When cyclo[C(CH2CH3)(Si)CHCHCHCH] adsorbed on Ni/Si-terminated NiSi(111) is calculated with r2SCAN+rVV10//rev-vdW-DF2 (remark: the same calculation in rev-vdW-DF2 missed its lab check), the reaction energy to form it from the gases CH₄, SiH₄ and H₂ is 5.93 eV.

We ran HSE on wurtzite-structure GaN with 4.17% of its cation sites occupied by Yb (relaxed lattice parameters and positions (zero stress), one Ga₄₆Yb₂N₄₈ SQS, no configurational averaging) (remark: this method missed its lab check; 4f levels left out) and found that its calculated E_gap (counting any defect levels) is 3.23 eV.

We ran RPBE//rev-vdW-DF2 on RuF adsorbed on Ru(0001) precovered with 5.9 N per nm² (1.02 nm² cell) (remark: the same calculation in rev-vdW-DF2 missed its lab check on clean surfaces) and found that its reaction energy of formation from solid ruthenium, gaseous HF and gaseous H₂ is 0.86 eV and its E_ads − E_ads(clean surface), positive if weaker is 0.59 eV.

When an O atom (bonded to 3 In and 1 Ga; 3.15 Å from the defect) at an O vacancy (charge +2; the missing O was bonded to 1 In and 2 Ga; nearest metals Ga at 1.9 Å, In at 2.5 Å, Ga at 2.7 Å, In at 3.4 Å and Ga at 3.5 Å) in amorphous oxide of In and Ga in the atomic ratio 1:1 is calculated with r²SCAN (remark: such values missed their lab check; a learned potential made the glass; includes a lasting rearrangement of the glass; the sign means little, as η is near 1), the ¹⁷O QCC (C_Q) is 3.01 MHz and the ηQ is 0.97.

When PhSH adsorbed on 4H-SiC(0001), with one OH on each top Si atom (non-dissociative adsorption, θ = 1.02 nm⁻²) is calculated with r2SCAN+rVV10 (remark: an idealized termination), the slab deformation energy is 0.07 eV, the deformation energy of the adsorbate is 0.03 eV, the interaction energy of adsorbate and substrate frozen in their adsorbed geometries is -0.69 eV and the change in nonlocal dispersion energy on adsorption is -0.40 eV.

When SiH₃N(CH₃)₂ + SiHCl₃ → CH₃N(CH₃)SiH₂SiCl₃ + H₂ (silylation, gas phase) is calculated with CCSD(T)//ωB97X-D3(BJ) (remark: not checked against measurements), the singlet TS enthalpy relative to isolated reactants (T = 298 K) is 225.8 kJ/mol.

When MoOCl₂(ads) on β-Mo₂N(001) (Mo/N-term.) is calculated with detailed balance with unit sticking on r2SCAN+rVV10//rev-vdW-DF2 (remark: the same calculation in rev-vdW-DF2 missed its lab check on binding energies; some starts fell apart, so it may be short-lived), the log10 of the rate constant for desorption in s⁻¹ at 200 °C is -35.4, the log10 of the rate constant for desorption in s⁻¹ at 300 °C is -26.0 and the log10 of the rate constant for desorption in s⁻¹ at 400 °C is -19.3.

When Ti₃AlC₂ (space group P6₃/mmc) (Fuchs–Sondheimer p = 0, no grain-boundary scattering, averaged over orientations) is calculated with PBEsol + a Boltzmann size-effect model (remark: not checked against measurements; its bulk resistivity comes from a calculation that missed its lab check), the film resistivity ρ at t = 5 nm, T = 295 K is 60.4 μΩ-cm, the film resistivity ρ at t = 10 nm, T = 295 K is 44.9 μΩ-cm, the film resistivity ρ at t = 20 nm, T = 295 K is 36.4 μΩ-cm and the film resistivity ρ at t = 50 nm, T = 295 K is 31.3 μΩ-cm.

We ran ωB97M-V//ωB97X-D3(BJ) on the Rh(PF₃)₂ + CH₃Cl abstraction channel of the gas-phase RhCl(PF₃)₂ + CH₃ reaction (remark: this method missed its lab check on activation energies) and found that its enthalpy of the doublet transition state relative to the separated reactants at 298 K is 22.1 kJ/mol.

When a Ga atom (bonded to 4 O; 3.57 Å from the defect) at an O vacancy (charge +2; the missing O was bonded to 1 In, 2 Ga and 1 Zn; nearest metals Ga at 2.4 Å, Zn at 2.5 Å, In at 2.5 Å, Ga at 2.8 Å and Ga at 3.6 Å) in amorphous indium gallium zinc oxide with an atomic ratio of In:Ga:Zn = 1:2:1 is calculated with r²SCAN (remark: such values missed their lab check; a learned potential made the glass), the ⁷¹Ga C_Q is 11.1 MHz and the ηQ is 0.70.

We ran r²SCAN on cleavage along a (111) plane doped with Ti at Al sites in Al (space group Fm3̄m) (3.63 Ti atoms/nm² (1 per 4 primitive surface cells), charge-neutral supercell, cleaved between atomic layers 2.30 Å apart, Ti on the relaxed cleavage surface) and found that its electron work function (of the face with Ti) is 4.14 eV.

When Ir replacing Ga in InGaZnO₄ (space group P2/m) (ordered cation arrangement, net magnetization 1 μB (q = +3), 0 μB (q = +2)) is calculated with r²SCAN (remark: one charge would lose its carrier to a band; from an extrapolated curve; such values missed their lab check), the Franck–Condon energy EFC in final charge state +3, from the ground-state geometry of initial charge state +2 is 0.56 eV and the Huang–Rhys factor in charge state +3, starting from the geometry of charge state +2 is 16.

We ran rev-vdW-DF2 on S in place of one Mo atom 2.1 Å below the Mo(110) surface (remark: this method missed its lab check on pure metals) and found that its substitution energy of S for Mo (S referenced to gas-phase H₂S minus H₂, Mo to solid Mo) is 1.09 eV and its impurity segregation energy, E(this site) − E(same site type 4.4 Å deep) is 0.17 eV.

When O adlayer on the mixed Al/Sc-terminated Al₃Sc(111) surface (periodic surface cell of 1.16 square nanometres) is calculated with optB88-vdW//rev-vdW-DF2 (remark: not checked against measurements), the average formation energy per adsorbate at a coverage of 0.9 nm⁻², relative to gas-phase O₂ is -4.75 eV and the average formation energy per adsorbate at a coverage of 13.8 nm⁻², relative to gas-phase O₂ is -4.93 eV.

We ran r²SCAN on an O atom (bonded to 3 Zn; 3.88 Å from the defect) at an O vacancy (charge +2; the missing O was bonded to 4 Zn; nearest metals Zn at 1.9 Å, Zn at 2.3 Å, Zn at 2.3 Å, Zn at 2.6 Å and Zn at 3.1 Å) in amorphous oxide of In and Zn in the atomic ratio 1:5 (remark: not checked against measurements; a learned potential made the glass; without the cell's charged background, about 0.2 eV higher per unit of positive charge; with the core hole its sign may differ) and found that its O 1s binding energy shift in the initial-state approximation, relative to the O mean in the pristine film is -0.70 eV and its initial-state O 1s core-level binding energy shift relative to the same atom in the defect-free structure is -0.22 eV.

We ran GGA-PBEsol on Hf-doped SrTiO₃ perovskite (1 Hf replacing Ti per 4 f.u.) (P1 film, (110) orientation, epitaxially clamped to SrRuO₃) (remark: not checked against measurements; for one orientation of the dopants) and found that its lowest zone-center optical phonon frequency of the 20-atom cell without LO-TO splitting is 42 cm⁻¹ and its highest Γ-point optical phonon frequency (20-atom cell, without LO-TO splitting) is 849 cm⁻¹.